Computed values

Within r2SCAN+rVV10, the etch step (*Ge)(*GeCl)(*Si)SiCl → the surface without it + SiCl2(g) (SiCl2 leaving, with its neighbour's Cl) on Cl-terminated Si0.5Ge0.5(100)-(2×1) surface with one Cl per dimer atom (surface area of 1.22 nm² per cell) (remark: for the first to leave a perfect terrace; one random arrangement of the alloy; other bonds change too) is found to have a zero-point correction to the reaction energy (to the separated products) of -0.09 eV.
Within r2SCAN+rVV10, the reaction SiH2(g) → SiH2* (addition to dangling bonds; the Si atom bridges the two sites) at two neighbouring top atoms (bare C and bare C) on 4H-SiC(000-1) with all other sites capped by H (A = 0.98 nm² per surface cell) (remark: a structure isn't fully relaxed) is found to have a zero-point correction to the reaction energy (from the separated reactants to the product) of 0.20 eV.
Within r2SCAN+rVV10, the reaction SnCl4(g) → SnCl3* + Cl* (dissociative adsorption) at two bonded surface atoms (bare Si and bare Si) on otherwise H-passivated Si(110) surface (A = 1.25 nm² per surface cell) is found to have a zero-point correction to the reaction energy (from the separated reactants to the product) of 0.05 eV.
The etch step (*N)(*O)2Si(NH2) + HF(g) + H2O(g) → (*N)(*O)2SiF + H2O(g) + NH3(g) (HF replacing NH2, with H2O as the proton's relay) on amorphous Si2N2O surface with 1.7 NH2/nm², 3.4 OH/nm² and 3.4 NH/nm² (reacting Si: initial d(Si-O) = 1.63, 1.64 Å, d(Si-N) = 1.71, 1.72 Å, 1.71 Å bond broken, 1.18 nm² supercell) was studied in r2SCAN+rVV10 (remark: its edge-sharing tetrahedra may be unusually reactive; one patch of a glass that a learned potential made; one site of one small amorphous model; the surface is metastable, as it has a lower form), where its zero-point correction to the reaction energy (from the separated reactants to the separated products) equals 0.05 eV.
The etch step (*Ge)GeF3 + HCl(g) → *GeH + GeClF3(g) (HCl breaking the last Ge-Ge back bond; once the site has reacted with 2 HF) on Ge(100)-(2×1), with one H on each dimer atom (1.28 nm² cell) was studied in r2SCAN+rVV10 (remark: may include the relief of strain in an etched pit; other bonds change too), where its zero-point correction to the reaction energy (from the separated reactants to the separated products) equals 0.01 eV.
Within r2SCAN+rVV10, the etch step *MoOCl2 + *Cl → MoOCl3(g) (the Mo is an adatom, and takes Cl from the terrace) on Mo(110) with 0.9×10¹⁴ Cl/cm² on its terrace (surface area of 1.12 nm² per cell) (remark: the open-shell product is less sure) is found to have a zero-point correction to the reaction energy (to the separated products) of -0.01 eV.
The reaction B-N + HF → B-F + H-N of one molecule with one B-N bond in sp²-bonded amorphous phase of BN (one bond chosen for a low-lying TS, d(B–N) = 1.46 Å, ∠B–N–B = 95° and 139° from this bond, 3 N on the attacked B, 3 B on the leaving N) was studied in r2SCAN+rVV10 (remark: the glass is a bond-switching model; other bonds change too), where its zero-point correction to the reaction energy (from the free gas and the empty glass) equals 0.17 eV.
Within r2SCAN+rVV10, the reaction Si-O + H2O → Si-OH + H-O of one molecule with one Si-O bond in Al2SiO5 with an amorphous structure (at a typical Si–O–Si linkage of 137°, breaking bond 1.6 Å, target Si bonded to 4 O, leaving O to 2 Si) (remark: a learned potential made the glass; other bonds change too; the attacked bond doesn't fully break) is found to have a zero-point correction to the reaction energy (from the free gas and the empty glass) of 0.14 eV.
The etch step *W + *Br → WBr(g) (the W is an adatom, and takes Br from the terrace) on W(110) with 0.9×10¹⁴ Br/cm² on its terrace (surface area of 1.13 nm² per cell) was studied in r2SCAN+rVV10 (remark: the open-shell product is less sure), where its zero-point correction to the reaction energy (to the separated products) equals -0.04 eV.
The reaction O-SiMe2(NMe2)* + O → O-SiMe(NMe2)(CH2)* + OH (hydrogen abstraction by a radical; following O-H* + SiMe2(NMe2)2 → O-SiMe2(NMe2)* + HNMe2; the grafted Si is bonded to one O of the surface) on silanol-terminated SiO2(101) in the α-cristobalite structure, αOH = 4.9 OH/nm² (single silanols only) (A = 1.63 nm² per surface cell) was studied in r2SCAN+rVV10, where its zero-point correction to the reaction energy (from the separated reactants to the separated products) equals -0.12 eV.
The reaction RuO4 → RuO3* + O* (dissociative adsorption) on unpassivated TiN(100) surface (A = 1.16 nm² per surface cell) was studied in r2SCAN+rVV10 (remark: other bonds change too), where its zero-point correction to the reaction energy (from the separated reactants to the product) equals 0.01 eV.
Within r2SCAN+rVV10, the reaction N-H* + Si2Cl6 → N-Si(SiCl3)Cl2* + HCl (first ligand exchange; SiCl3 = trichlorosilyl) on β-Si3N4(0001) surface with 6.0 NH2/nm² and 6.0 NH/nm² (A = 1.50 nm² per surface cell) (remark: other bonds change too) is found to have a zero-point correction to the reaction energy (from the separated reactants to the separated products) of -0.14 eV.